formula & case & functional & remark & result \\
\hline
amorphous SiO2 surface with 4.1 OH nm⁻² & etch step (*O)SiF3 + CF2(g) → SiF3-CF2-*O (CF2 inserting into the Si-O back bond; once the site has reacted with 2 HF), four-coordinate silicon site, initial bond distances 1.56, 1.57 and 1.57 Å to fluorine and 1.60 Å to oxygen, 1.45 nm² cell & ωB97M-V//r2SCAN+rVV10 & r2SCAN+rVV10 missed its lab check on barriers; one patch of a glass that a learned potential made; one site of one small amorphous model; the surface is metastable, as it has a lower form & activation barrier (from the adsorbed state) 0.88 eV; transition-state energy (relative to the separated reactants) 0.49 eV; reverse barrier 1.15 eV \\
otherwise clean Si(001)-2×1 & reaction SiCl2* → SiCl* + Cl* (decomposition of an adsorbed fragment; the group's Cl moves to a surface Si atom that is bonded to its site) bridging neighbouring atoms of two dimers in one row (Si and Si), 2.36 nm² cell & RPBE//r2SCAN+rVV10 & r2SCAN+rVV10 missed its lab check on barriers; a state with two lone dangling bonds may have a lower, spin-polarized form; the saddle covers only part of the step & activation barrier 0.29 eV; reverse barrier 0.61 eV \\